Calculated properties

Calculations on OV (F-43m) with PBEsol (remark: not the ground state) yield a density of states within about 0.4 eV of the Fermi level of 0.984 states/eV per atom, a spin polarisation near the Fermi level of 57.06 % and a largest spin moment on one atom of 1.613 μB.
With r²SCAN, we obtain for Ge4Ni3PtRh4 (P-43m) (at 9 GPa) a density of states within about 0.4 eV of the Fermi level of 0.411 states/eV per atom.